DFT results

cubic Sc2CoO4 (space group Fd-3m) by r²SCAN+U → Pugh's ductility index (B/G) 2.19, longitudinal sound velocity 7.92 km s⁻¹, transverse sound velocity 4.22 km s⁻¹, average speed of sound 4.71 km s⁻¹, Θ_D 614 K, κ_L,min 1.7 W m⁻¹ K⁻¹
tetragonal Nb4TaSr2O9 (space group P4/mmm) by r²SCAN → nearest-neighbour bond length d(Ta–O) 1.93 Å, nearest-neighbour bond length d(Nb–O) 2.07 Å, nearest-neighbour bond length d(Sr–O) 2.73 Å
rhombohedral GaPt3Sc4 (space group R-3m) by r²SCAN → ε_2^inter(0.5 eV) 91, ε_2^inter(0.75 eV) 44, ε_2^inter(1 eV) 28, ε_2^inter(1.25 eV) 16, ε_2^inter(1.5 eV) 11, ε_2^inter(2 eV) 7.3
Pd4Cu3Ga (space group I4/mmm) by r²SCAN → average net Bader charge per Pd atom -0.34 e, average net Bader charge per Cu atom 0.23 e, average net Bader charge per Ga atom 0.68 e
tetragonal Bi2MgY (space group P4/nmm) by r²SCAN+rVV10 → magnetization M 0.1 μB/atom
tetragonal SnPbCa4 (space group P4/mmm) by r²SCAN → energy separation ΔE to the next valence band 0.00 eV
cubic AlZnPdHf (space group F-43m) by r²SCAN → nearest-neighbour bond length d(Hf–Pd) 2.76 Å, nearest-neighbour bond length d(Hf–Zn) 2.76 Å, nearest-neighbour bond length d(Pd–Al) 2.76 Å
hexagonal Ni3CaB2 (space group P6/mmm) by r²SCAN (remark: metallic, and in good metals electrons carry most of the heat) → Pugh's ductility index (B/G) 2.03, longitudinal sound velocity 7.04 km s⁻¹, transverse sound velocity 3.84 km s⁻¹, average speed of sound 4.28 km s⁻¹, Θ_D 575 K, κ_L,min 1.7 W m⁻¹ K⁻¹